{"compound": "4H-silicon carbide", "system": "point defect Zn_i, 4H polytype, charge +2, no free-carrier scattering, 1e20 defects/cm³, averaged over directions", "method": "HSE06 (partly with r²SCAN force constants) + T-matrix and Boltzmann transport", "remark": "the same calculation in r2SCAN missed its lab check on dopants that give free carriers; the defect's scattering is probably a little low", "lattice thermal conductivity at 300 K (with only the defect's force-constant change, as if it had no mass) [W/(m K)]": 297}